Calculated properties

CoPW (space group Pnma), Mn_Co defect, 1 in every 8 substituted; PBE; density of electronic states g(E) within roughly 0.4 eV on either side of the Fermi level 0.663 states/eV per atom
Zr2VW3Si3 (space group Amm2); PBEsol; density of electronic states g(E) within roughly 0.4 eV on either side of the Fermi level 0.678 states/eV per atom; enthalpy of mixing ΔH_mix from the P-62m end members ZrWSi and VWSi 31.45 meV per atom
CoFe2O4 (space group Fd-3m); r2SCAN; density of electronic states g(E) within roughly 0.4 eV on either side of the Fermi level 0.954 states/eV per atom; DOS spin polarization near EF 11.15 %; largest single-site spin moment (m_max) 3.135 Bohr magnetons
CaPd2Si2 (space group I4/mmm), neutral Pd vacancy, 25-atom cell; PBE; density of electronic states g(E) within roughly 0.4 eV on either side of the Fermi level 0.505 states/eV per atom
AgAs2CuS2 (space group Pmn21); PBE+D3; density of electronic states g(E) within roughly 0.4 eV on either side of the Fermi level 0.099 states/eV per atom
EuO6SrTi2 (space group Fm-3m); PBEsol; density of electronic states g(E) within roughly 0.4 eV on either side of the Fermi level 0.551 states/eV per atom; DOS spin polarization near EF 67.43 %; largest single-site spin moment (m_max) 6.467 Bohr magnetons
C6Ta5Zr (space group P-3m1), Se_C defect (site 1 of 3), 1 in every 24 substituted; PBEsol; density of electronic states g(E) within roughly 0.4 eV on either side of the Fermi level 0.276 states/eV per atom
BInSc3 (space group R-3m), Ga_B defect, 1 in every 7 substituted; PBE (remark: doubtful: the average over energy may be far from the value at the Fermi level itself, and can even change the other way); density of electronic states g(E) within roughly 0.4 eV on either side of the Fermi level 0.822 states/eV per atom
Mn2MoSi (space group Fm-3m), neutral Mn_Si defect, supercell size: 32 atoms; PBEsol; density of electronic states g(E) within roughly 0.4 eV on either side of the Fermi level 0.593 states/eV per atom; DOS spin polarization near EF 9.00 %; total spin moment ms of the cell 1.161 Bohr magnetons; largest single-site spin moment (m_max) 1.313 Bohr magnetons
dhcp aluminum; r²SCAN+D4; density of electronic states g(E) within roughly 0.4 eV on either side of the Fermi level 0.332 states/eV per atom
CoCu2Au3In6 (space group P2/m); LDA; density of electronic states g(E) within roughly 0.4 eV on either side of the Fermi level 0.440 states/eV per atom
C3Ge2Si5 (space group Cm); PBE; density of electronic states g(E) within roughly 0.4 eV on either side of the Fermi level 0.224 states/eV per atom
NiRu3Y2 (space group R-3m), neutral V_Ni defect, supercell size: 24 atoms; PBEsol; density of electronic states g(E) within roughly 0.4 eV on either side of the Fermi level 0.868 states/eV per atom
hexagonal FeSe (space group P63/mmc), (11-20) surface, 3.8 Å film; PBE; density of electronic states g(E) within roughly 0.4 eV on either side of the Fermi level 1.337 states/eV per atom; DOS spin polarization near EF -32.13 %; largest single-site spin moment (m_max) 3.125 Bohr magnetons
Co5FeGa2Ti4 (space group Amm2); LDA; density of electronic states g(E) within roughly 0.4 eV on either side of the Fermi level 1.269 states/eV per atom; DOS spin polarization near EF -9.12 %; largest single-site spin moment (m_max) 1.436 Bohr magnetons
ordered Ga0.5Al0.5 (space group Pm); r2SCAN; density of electronic states g(E) within roughly 0.4 eV on either side of the Fermi level 0.352 states/eV per atom
Co2NiSi6 (space group P-3m1), neutral V_Si defect (next to 1 Co and 3 Ni), supercell size: 36 atoms; LDA; density of electronic states g(E) within roughly 0.4 eV on either side of the Fermi level 0.309 states/eV per atom
BAlSb2 (space group R3m); PBEsol; density of electronic states g(E) within roughly 0.4 eV on either side of the Fermi level 0.085 states/eV per atom
C3GeSi4 (space group P-43m); RPBE; density of electronic states g(E) within roughly 0.4 eV on either side of the Fermi level 0.124 states/eV per atom
L12 Au3Pt; WC; density of electronic states g(E) within roughly 0.4 eV on either side of the Fermi level 0.443 states/eV per atom
2H-TaS2 (space group P63/mmc), neutral H interstitial, 24-atom cell; PBE+D3(BJ); density of electronic states g(E) within roughly 0.4 eV on either side of the Fermi level 0.511 states/eV per atom
N2NbV (space group Pmm2); PBEsol (remark: doubtful: the average over energy may be far from the value at the Fermi level itself, and can even change the other way); density of electronic states g(E) within roughly 0.4 eV on either side of the Fermi level 0.190 states/eV per atom
siderite (iron carbonate) (space group R-3c); PBEsol; density of electronic states g(E) within roughly 0.4 eV on either side of the Fermi level 0.632 states/eV per atom; DOS spin polarization near EF -99.96 %; largest single-site spin moment (m_max) 3.587 Bohr magnetons [experimental value: ordered moment 5 μB (calcite type, for Fe, neutron diffraction)]
Ni5Te8 (space group P-3m1), Zn_Ni defect (site 3 of 3), 1 in every 10 substituted; PBE; density of electronic states g(E) within roughly 0.4 eV on either side of the Fermi level 0.623 states/eV per atom
Al4C5Hf2 (space group C2/m); PBEsol; density of electronic states g(E) within roughly 0.4 eV on either side of the Fermi level 0.150 states/eV per atom
SrPbNb2O6 (space group P4/mmm); RPBE; density of electronic states g(E) within roughly 0.4 eV on either side of the Fermi level 0.321 states/eV per atom
ordered In0.5Ga0.5Sb (space group R3m), Te_Sb defect (next to 4 In), doped with 25% tellurium; PBE (remark: doubtful); density of electronic states g(E) within roughly 0.4 eV on either side of the Fermi level 0.330 states/eV per atom
ordered TaW0.5Mo0.5 (space group C2/m), Bi_W defect, doped with 12.5% bismuth; vdW-DF; density of electronic states g(E) within roughly 0.4 eV on either side of the Fermi level 0.711 states/eV per atom
BCoFe (space group Fmmm); PBEsol; density of electronic states g(E) within roughly 0.4 eV on either side of the Fermi level 0.879 states/eV per atom; DOS spin polarization near EF -26.29 %; largest single-site spin moment (m_max) 1.747 Bohr magnetons
InGa2SbBi2 (space group P3m1); r2SCAN; density of electronic states g(E) within roughly 0.4 eV on either side of the Fermi level 0.080 states/eV per atom
Ga2NP (space group P3m1), neutral N vacancy, 36-atom cell; LDA; density of electronic states g(E) within roughly 0.4 eV on either side of the Fermi level 0.153 states/eV per atom
Ba2O6RuTa (space group Fm-3m), Ge_Ta defect, 1 in every 4 substituted; PBEsol; density of electronic states g(E) within roughly 0.4 eV on either side of the Fermi level 0.349 states/eV per atom; DOS spin polarization near EF -53.38 %; total spin moment ms of the cell 5.001 Bohr magnetons; largest single-site spin moment (m_max) 0.895 Bohr magnetons